Simulation summary

When YbFe4Ge2 (P42/mnm) is calculated with DFT-r2SCAN, the elastic stiffness C11 is 170 GPa, the elastic stiffness C12 is 66.2 GPa, the elastic stiffness C13 is 98.2 GPa, the elastic stiffness C33 is 144 GPa, the elastic stiffness C44 is 59.1 GPa and the elastic stiffness C66 is 58.2 GPa.
When TiCuZn (P$\bar{6}$m2, No. 187) is calculated with DFT-r2SCAN, the L* is 83, the CIE a* is -1, the b* value is 5 and the CIE 1976 a,b chroma is 5.
We ran DFT-r2SCAN on TaW2Mo5 (I4/mmm) and found that its L* is 80, its CIE a* is 2, its b* value is -2 and its CIE 1976 a,b chroma is 3.
We ran r²SCAN+rVV10 shifted to the HSE06 gap on TlPmGeS$_{4}$ (P2$_{1}$/m, No. 11) (remark: 4f levels left out) and found that its direct absorption edge (α = 1 μm⁻¹) is 3.34 eV, its theoretical offset of the absorption onset above the band gap is 0.50 eV, its direct absorption edge (α = 10 μm⁻¹) is 3.92 eV, its direct absorption coefficient at 589 nm is 0.00 per μm and its η$_{max}$ of an ideal 0.5 μm thick solar cell (direct transitions only) is 2.4 %.
We ran r²SCAN+U on CuV$_{6}$O$_{15}$ (P1, No. 1) and found that its number of 3d electrons per copper atom in filled states is 9.5, its occupied Cu 3d band center relative to the valence band maximum is -1.13 eV, its number of 3d electrons per vanadium atom in filled states is 2.9, its occupied V 3d band center relative to the valence band maximum is -4.94 eV, its number of 2p electrons per oxygen atom in filled states is 4.8 and its occupied O 2p band center relative to the valence band maximum is -4.38 eV.
We ran DFT-r2SCAN on HfZrFe10 (Pmmm) and found that its Hf-5d N(E$_{F}$) per eV per Hf atom is 0.41, its Zr-4d N(E$_{F}$) per eV per Zr atom is 0.46 and its Fe-3d N(E$_{F}$) per eV per Fe atom is 0.37.
When ZrNiAs (P63/mmc) is calculated with DFT-r2SCAN, the V$_{zz}$ at the Ni nucleus is -2.57 ×10²¹ V/m², the η$_{Q}$(Ni) is 0.00, the absolute value of the nuclear quadrupole coupling constant of nickel is 10.1 MHz, the position of the highest-frequency peak in the nickel NQR spectrum is 5.03 MHz, the V$_{zz}$ at the As nucleus is -1.86 ×10²¹ V/m² and the η$_{Q}$(As) is 0.00.
We ran r²SCAN+rVV10 on Tl$_{3}$La$_{2}$AcS$_{6}$ (C2/m, No. 12) and found that its average volume per atom is 29 A^3/atom.